Calculated properties

DFT (r2SCAN) gives EuAu$_3$ (Cmcm) a partial DOS of Eu 5d states at E$_F$ per eV and Eu atom of 0.25, a partial DOS of Eu 4f states at E$_F$ per eV and Eu atom of 1.00 and a partial DOS of Au 5d states at E$_F$ per eV and Au atom of 0.043.
r2SCAN+rVV10 gives C$_5$H$_5$BF$_4$KNO (Pbcm) a Bader volume averaged over K sites of 18.7 Å^3, a Bader volume averaged over B sites of 1.3 Å^3, a Bader volume averaged over C sites of 10.1 Å^3, a Bader volume averaged over O sites of 20.5 Å^3, a Bader volume averaged over N sites of 14.7 Å^3 and a Bader volume averaged over H sites of 4.8 Å^3.
r2SCAN shifted to the HSE06 gap predicts that LaZnPO (R-3m) has a refractive index at 589 nm (E ⊥ c) of 3.07 and a refractive index at 589 nm for light polarized along c of 3.05.
DFT (r2SCAN) gives Ti3CrRu4 (P4/mmm) a ρλ along the worst axis of 42.6 ×10⁻¹⁶ Ω m².
r2SCAN+U gives EuNiAtO6 (P312, no. 149) a Eu atomic magnetic moment μ(Eu) of 6.03 Bohr magnetons and a Ni atomic magnetic moment μ(Ni) of 1.65 Bohr magnetons.
DFT (r2SCAN) gives K$_3$Tl$_2$RhO$_6$ (C2/m) a distance between the nearest rhodium and oxygen atoms of 2.06 Å, a distance between the nearest thallium and oxygen atoms of 2.34 Å and a distance between the nearest potassium and oxygen atoms of 2.64 Å.
r2SCAN+rVV10 shifted to the HSE06 gap predicts that InGaS$_3$ (Cmc2$_1$) has a threshold energy for direct absorption of 1 per micrometer of 2.98 eV, a computed absorption onset relative to the band gap of 0.21 eV, a threshold energy for direct absorption of 10 per micrometer of 3.73 eV, a direct absorption coefficient at 589 nm of 0.00 per μm and an ideal PCE at 0.5 μm absorber thickness (direct transitions only) of 4.4 %.
r2SCAN+rVV10 predicts that La$_4$SbPTe$_2$ (P2/m) has a computed energy band gap of 0.0 eV.